Calculated properties

CaPt6B2 [P6/mmm], (10-11) surface, 3.6 Å film by PBEsol -> average DOS within approximately ±0.2 eV of the Fermi level 0.500 states/eV per atom
ZnRh5W4(101) slab [P4/mmm, no. 123], 5.4 Å film by r²SCAN+SOC (remark: doubtful: it includes the strain energy of another functional's geometry) -> specific surface energy 2.96 J m⁻²
Al4PAsSb2 [Cm], (010) surface, 4.1 Å film by HSEsol -> theoretical band gap 2.32 eV
CdMgRb2F6(110) slab [Fm-3m, no. 225], 6.0 Å film by r²SCAN+D3(BJ)-ATM -> specific surface energy 1.00 J m⁻²
Rb2LiRhBr6 [P-3m1], (10-10) surface, 6.3 Å film by r²SCAN+rVV10 -> theoretical min. direct gap 1.747 eV
Ni5Co4Fe4 [I4/m, no. 87] by PBEsol -> E_form -0.02 eV atom⁻¹
GeSb4STe6 [P-3m1] by HSE06 -> theoretical maximum gap around the Fermi energy 0.417 eV, theoretical E_gap (HOMO-LUMO) 0.417 eV
InIrO4(001) slab [P2/c, no. 13], 7.9 Å film by HSE06 -> valence band maximum below the vacuum level 6.62 eV